First-principles data

| crystal | symmetry | case | functional | remark | result |
|---|---|---|---|---|---|
| atomic nitrogen incorporated interstitially just below the (110)-oriented W surface | - | the most weakly bound atom of an adsorbed layer of 10.5 N atoms/nm² (6 per cell), with the others left on the surface, most stable site 2.15 to 4.3 Å deep | RPBE on rescaled rev-vdW-DF2 geometries | the same calculation in rev-vdW-DF2 missed its lab check on pure metals | energy with respect to surface-adsorbed N 1.61 eV |
| gallium mononitride | - | S_N–V_Ga pair, net spin 3 μB at charge +1 and 2 μB at charge 0, in a metastable form at charge 0 | r²SCAN | the spin is unsure | mass-weighted lattice relaxation ΔQ between the +1 and 0 charge states 1.55 amu^½ Å; largest single-atom relaxation between charge states +1 and 0 0.09 angstrom |
| Ir | Fm-3m | solute Cu on the (111) surface, unreconstructed, with the B step (close-packed, with a triangular microfacet), on the vicinal (332) surface with terraces 12.5 Å wide, one Cu per 8.1 Å of step, with Cu as an adatom on the terrace, in an fcc hollow | GGA-PBEsol | converged only to about 0.04 eV | change in work function (Φ − Φ_clean) -0.51 eV |
| reaction Ti(CH3)2Cp2(g) + 12 H2(g) + 2 SiH4(g) → TiSi2(s) + 12 CH4(g) | - | - | optB88-vdW//rev-vdW-DF2 | this method missed its lab check, putting depositions too far uphill | E_elec(products) − E_elec(reactants) -12.97 eV; ΔG_rxn (200 °C, each gas at 1 bar) -9.37 eV; ΔG_rxn (300 °C, each gas at 1 bar) -9.10 eV; ΔG_rxn (400 °C, each gas at 1 bar) -8.77 eV |
| non-crystalline In-Zn oxide of metal composition In:Zn = 1:2 | - | Zn atom (bonded to 3 O; to 4 O without the defect; 3.69 Å from the defect) at an O vacancy holding one H (charge -1; as H on metal; the missing O was bonded to 4 Zn; nearest metals Zn at 1.7 Å, Zn at 1.8 Å, Zn at 2.3 Å, Zn at 3.2 Å and Zn at 3.4 Å) | HSE06 on r2SCAN geometries | such values missed their lab check; a learned potential made the glass; it may ionize in a larger cell; metals trap two of the electrons, and in HSE06 such forms are almost never as stable as charge +1; includes a lasting rearrangement of the glass | ⁶⁷Zn quadrupolar coupling constant C_Q 45.2 MHz |
| disilicon dinitride oxide | #36 | Bi_Si, charge -2, spin 1/2, about C1 symmetry, nucleus: Bi with 1 O at 2.08 Å and 1 N at 2.24 Å, part of the defect and with the most spin | HSE | this charge is never the stable one; the isotropic part lacks core polarization | smallest-magnitude principal value of the ²⁰⁹Bi hyperfine tensor 92.4 MHz; intermediate-magnitude principal value of the ²⁰⁹Bi hyperfine tensor -2279 MHz; principal hyperfine constant A of ²⁰⁹Bi with the greatest absolute value -2287 MHz |
| non-crystalline In-Zn oxide of metal composition In:Zn = 2:1 | - | Zn atom (bonded to 4 O; 3.29 Å from the defect) at an O vacancy holding one H (charge -1; as H on metal; the missing O was bonded to 3 In; nearest metals In at 1.8 Å, In at 2.1 Å, In at 2.7 Å, In at 3.5 Å and In at 3.6 Å) | LAK on r2SCAN geometries | such values missed their lab check; a learned potential made the glass; it may ionize in a larger cell; metals trap two of the electrons, and in HSE06 such forms are almost never as stable as charge +1 | ⁶⁷Zn quadrupolar coupling constant C_Q 21.9 MHz |
| As diffusion in the Rh bulk | - | - | GGA-PBEsol | the same calculation in r2SCAN missed its lab check | energy of substitutional As above the most favourable As configuration there 0.00 eV; relative stability of the As_Rh–V_Rh pair (energy above the most stable As state there) 1.65 eV |
| H-terminated Si0.5Ge0.5(100)-(2×1) with one H per dimer atom | - | etch step (*GeH)(*Si)2SiH + HF(g) → (*Si)2SiHF + *GeH2 (HF breaking the Si-Ge dimer bond), at the Si that starts bonded to H at 1.49, Si at 2.35, Si at 2.36 and Ge at 2.46 Å, whose 2.46 Å bond breaks, 1.22 nm² cell | transition-state theory on HSE06-D3(BJ)//r2SCAN+rVV10 | r2SCAN+rVV10 missed its lab check on barriers; one random arrangement of the alloy | common logarithm of the rate coefficient in s⁻¹ for crossing the barrier from the adsorbed state at 25 °C -12.6; common logarithm of the rate coefficient in s⁻¹ for crossing the barrier from the adsorbed state at 250 °C -1.9 |
| ordered Hf0.5Zr0.5O2 | #7 | V_O–V_O pair, on the O site with 2 Hf + 1 Zr neighbours at a mean 2.11 Å and the O site with 2 Hf + 2 Zr neighbours at a mean 2.19 Å, net spin 1 μB at charge -1 and 0 μB at charge -2, in a metastable form at charge -1 | HSE | one charge is never the lowest (negative U); the host also self-traps holes; such energies were too low in their lab check | vertical optical emission energy, defect to valence band, charge -2 before capture 4.12 eV; vertical photoionization energy for hole emission from charge state -1 5.60 eV |
| reaction cyclo[CH(Si)CHCHCHCH]* → (Cp)* + Si* on Si/Ti-terminated Ti5Si3(0001) | - | - | rev-vdW-DF2 | not checked against measurements; the program warned about an electronic state | energy change of the surface reaction, each species adsorbed on its own -1.20 eV |
| the reaction Ni(CO)4* → Ni(CO)3* + CO* on Al/Ni-terminated NiAl(110) precovered with 12.8 Al per nm² | - | 0.94 nm² cell | RPBE//rev-vdW-DF2 | the saddle has no imaginary mode on a rigid slab; the surface itself rearranges; the clean surface was searched harder than the layer; the clean surface's value is doubtful | transition-state destabilization relative to the clean surface, both energies referenced to the gas (positive = less stable) 2.07 eV |
| a single Hf adatom on bare TaC(100) | - | - | transition-state theory on r2SCAN+rVV10 | this method missed its lab check on barriers | hop frequency per pathway in the easiest direction at 25 °C 9.4e+08 s⁻¹; hop frequency per pathway in the easiest direction at 100 °C 3.7e+09 s⁻¹; hop frequency per pathway in the easiest direction at 250 °C 1.8e+10 s⁻¹; hop frequency per pathway in the easiest direction at 400 °C 4.3e+10 s⁻¹ |
| reaction ZrCp2Cl* + AlH3Cl* → ZrHCp2Cl* + AlH2Cl* on Al-terminated D023-ZrAl3(110) | - | - | harmonic transition-state theory on optB88-vdW//rev-vdW-DF2 | the same calculation in rev-vdW-DF2 missed its lab check on barriers; the path may rise further; the barrier may be far too high, as the path may not begin at the reactant's lowest pose; only an estimate, as no saddle converged; further bonds break past the saddle | log10 of the forward rate constant in s⁻¹ at 200 °C, per site at unit coverages 5.5; log10 of the forward rate constant in s⁻¹ at 300 °C, per site at unit coverages 6.9; log10 of the forward rate constant in s⁻¹ at 400 °C, per site at unit coverages 7.8; log10 kb (s⁻¹ per site, unit coverages) at 300 °C 2.4 |
| O vacancy plus H close to the interface between orthorhombic-phase Hf0.5Zr0.5O2(100) and amorphous SiO2 | - | 1.9 Å into the amorphous SiO2 from interface 1 | HISS | one site in one model; the passivant doesn't stay bonded at the defect; a nearby site is lower; a lower state of another sort isn't counted; the same calculation in HSE06 missed its lab check | ε(+3/+1) − E_VBM (orthorhombic Hf0.5Zr0.5O2) 2.25 eV |
| Ru(PhEt)(chd) adsorbed on Ru(10-15) precovered with 11.8 H per nm² | - | 1.69 nm² cell, PhEt: ethylbenzene, chd: 1,3-cyclohexadiene | rev-vdW-DF2 | this method missed its lab check on clean surfaces; an adsorbate's ring lies on the surface, and has nearly left its metal; a bond is so stretched that an adsorbate may be little more than its pieces; an adsorbed state may be short-lived | change in adsorption energy relative to the clean surface (positive = weaker binding) 1.71 eV |
| a single Cl adatom on bare α-quartz SiO2(0001), closed by siloxane bridges | - | - | GGA-PBEsol | the same calculation in r2SCAN+rVV10 missed its lab check on barriers | adatom migration barrier for hopping in the most favourable direction 0.119 eV; hopping diffusion barrier along the second easiest direction 0.119 eV |
| Ru(tmm)(CO)3 adsorbed on Al-terminated RuAl(100) precovered with 16.1 H per nm² | - | 1.61 nm² cell, tmm: trimethylenemethane | optB88-vdW//rev-vdW-DF2 | the same calculation in rev-vdW-DF2 missed its lab check on clean surfaces | E_ads (negative if bound) -2.18 eV; change in adsorption energy relative to the clean surface (positive = weaker binding) -0.47 eV |
| fluorinated wurtzite ZnO(10-10) slab, 11.9 F per nm² | - | surface O atom (bonded to 2 Zn, and to Mo of the adsorbate; 1.8 Å below the adsorbate-free surface's top heavy atom) beside intact adsorbed MoO2Cl2, coverage 0.75 per nm² | PBEsol ΔSCF on r2SCAN+rVV10 geometries | its lab check passed, but had no case like this; the surface is metastable, as it has a lower form; partly dissociated, with a bond stretched by over 18%; at best metastable, as a reacted form is lower; a bond of the surface opens | O 1s binding energy (referenced to the vacuum level of the adsorbate-free surface, calibrated to one measured line) 537.39 eV; O 1s chemical shift referenced to the substrate's own O 1s line 0.20 eV |
| tetragonal strontium titanium trioxide | #140 | Mo_Ti, net spin 1 μB at charge +1 and 2 μB at charge 0 | HISS | depends on the cell's size; may include a distortion of the host itself; such values missed their lab check | Franck–Condon energy EFC in final charge state +1, from the ground-state geometry of initial charge state 0 1.09 eV; mean number of phonons emitted (Huang–Rhys factor) on relaxing in charge state +1 from the charge 0 geometry 25; effective mode energy in charge state +1, one-dimensional +1/0 configuration coordinate 36 meV; Franck–Condon energy EFC in final charge state 0, from the ground-state geometry of initial charge state +1 1.07 eV; mean number of phonons emitted (Huang–Rhys factor) on relaxing in charge state 0 from the charge +1 geometry 24; effective mode energy in charge state 0, one-dimensional +1/0 configuration coordinate 36 meV |
| O-site N with added F close to the a-HfO2/a-In2O3 interface | - | 2.3 Å into the amorphous In2O3 from interface 1 | TASK | one site in one model; the glass itself may hold the carrier; includes a wider rearrangement of the stack; an unsure charge correction; the same calculation in HSE06 missed its lab check | (+6/+4) charge transition level above the VBM of amorphous In2O3 0.25 eV |
| Ge–H bond oxidation in Ge(GeH3)F2-H (germanium cluster model) by aqueous peracetic acid (PAA) | - | 3 further explicit waters, etchant at 1 mol/L, multistep oxidation | LC-ωPBE-D3(BJ)/SMD//B3LYP-D4 | this method missed its lab check | ΔG of the reactant complex vs. separated reactants (25 °C) 26.6 kJ mol⁻¹; G(adduct intermediate) − G(separated reactants) at 25 °C 43.1 kJ mol⁻¹; free energy of the second transition state (H–O bond forming, Ge–H and O–O bonds breaking, hydrogen transfer) with respect to the isolated reactants at 25 °C 147.0 kJ mol⁻¹; Gibbs free energy of the product complex relative to the separated reactants at 25 °C -370.0 kJ mol⁻¹ |
| O adsorbed on clean InP(110), coverage 8.2 nm⁻² | - | reaction O(g) → O(surface), 1.47 nm² cell | RPBE//r2SCAN+rVV10 | r2SCAN+rVV10 missed its lab check on metals; a rebuilt layer, which a real surface needn't reach | average reaction energy from zero to this coverage -5.54 eV |
| a shorted capacitor of wurtzite AlN (0001) between O-ended IrO2(101) electrodes | - | 8 cation planes thick, rutile IrO2 strained to fit the film, single domain, polarized from bottom to top, with one N vacancy in the outermost layer at the bottom interface, one per 50 Å², neutral cell | r2SCAN+rVV10 | not checked against measurements; an electrode reconstructed | ΔE_vac (ref. N2, 0 K, uncorrected) 0.12 eV; electron donation from the defect to the bottom electrode (BE) atoms by Bader partitioning 0.63; net electrons gained by the top electrode's host atoms from the defect (QTAIM) 0.03 |
| (0001)-oriented hexagonal La2O3 with a hydroxylated surface carrying 10.0 OH sites per nm² | - | surface O atom (bonded to 2 La, and to Si of the adsorbate; 0.1 Å above the adsorbate-free surface's top heavy atom) beside reacted SiHCl3 (split into Cl2HSi (on O) and Cl (on La)), coverage 0.83 per nm² | r2SCAN ΔSCF on r2SCAN+rVV10 geometries | its lab check passed, but had no case like this; one of several forms of this termination; the surface is metastable, as it has a lower form; other products may be lower; a little less sure, as it converged slowly | O 1s binding energy (referenced to the vacuum level of the adsorbate-free surface, calibrated to one measured line) 534.51 eV |
| intermediate in the aqueous oxidation of the Si-Si bond of SiF3-Si(GeH3)3 (a cluster model of SiGe) by HO2⁻ | - | 3 further explicit waters, etchant at 1 mol/L, multistep oxidation; at this point: adduct | B3LYP-D4/C-PCM | - | Si(central)–Si(leaving) bond length 2.366 angstrom; length of the new Si-O bond 1.767 angstrom; entering group–reaction centre–leaving group bond angle 85 ° |
| glassy GeO2 | - | reaction Ge-O + CH3OH → Ge-OCH3 + H-O of one molecule with one Ge-O bond, at one 1.74 Å bond picked as typical, with the attacked Ge bonded to 4 O, and the leaving O to 2 Ge at an angle of 126° to the bond, with the molecule beside it, before it reacts | r2SCAN+rVV10 | a learned potential made the glass; other bonds change too | internuclear distance r between the attacked germanium and the leaving oxygen 1.75 angstrom; distance between the attacked Ge and the O of the molecule 3.88 angstrom; distance between the attacking molecule's oxygen and the transferring hydrogen 0.97 angstrom; internuclear distance r from the migrating H to the leaving-group O 4.12 angstrom |
| gallium monoarsenide | - | Pd_Ga, net spin 2 μB at charge -1 and 1 μB at charge -2 | DD-r2SCAN | the spin is unsure | mass-weighted lattice relaxation ΔQ between the -1 and -2 charge states 2.85 amu^½ Å; largest single-atom relaxation between charge states -1 and -2 0.10 angstrom |
| a-In–Ga–Zn–O with cation ratio In:Ga:Zn = 1:3:6 | - | Ga atom (bonded to 4 O; 2.80 Å from the defect) at interstitial H (charge -1; as a hydroxyl; nearest metals Zn at 2.4 Å, Ga at 2.4 Å, Ga at 2.6 Å, Ga at 2.8 Å and Zn at 3.1 Å) | LAK on r2SCAN geometries | such values missed their lab check; a learned potential made the glass; metals trap two of the electrons, and in HSE06 such forms are almost never as stable as charge +1 | NQCC C_Q for Ga-71 -18.6 MHz |
| non-crystalline In2O3 | - | O atom (neighbours In at 2.05 Å (which has 4 O), In at 2.14 Å (4 O), In at 2.24 Å (6 O), In at 2.51 Å (6 O); 1.92 Å from the defect) at an O vacancy with one H 3.8 Å away (charge -1; as H on metal; the missing O was bonded to 3 In; the metals nearest to the vacant site are In at 1.8 Å, In at 1.9 Å, In at 2.2 Å, In at 3.5 Å and In at 3.5 Å) | r²SCAN | not checked against measurements; a learned potential made the glass; it may ionize in a larger cell; metals trap two of the electrons, and in HSE06 such forms are almost never as stable as charge +1; without the cell's charged background, about 0.2 eV higher per unit of positive charge; with the core hole its sign may differ | initial-state ΔBE(O 1s) vs. the O mean in the defect-free film -0.03 eV; initial-state O 1s core-level binding energy shift relative to the same atom in the defect-free structure 0.47 eV |
| O-deficient site (V_O) with 2 F added, close to the a-HfO2/a-InGa3Zn2O8 interface | - | 0.1 Å into the amorphous HfO2 from interface 2 | HSE | one site in one model; a metastable level; includes a wider rearrangement of the stack; involves a charge at which the stack's own anions bond to each other; this method missed its lab check | (+2/+1) charge transition level above the VBM of amorphous InGa3Zn2O8 1.30 eV |
| H2O on (CH3)3CN-precovered Mo(110) (2.9 (CH3)3CN/nm²) | - | 1.75 nm² cell | rev-vdW-DF2 | - | Bader charge on the adsorbate (net) -0.04 e; work function change upon adsorption, ΔΦ -0.09 eV; highest harmonic vibrational frequency of the adsorbate 3517 cm⁻¹ |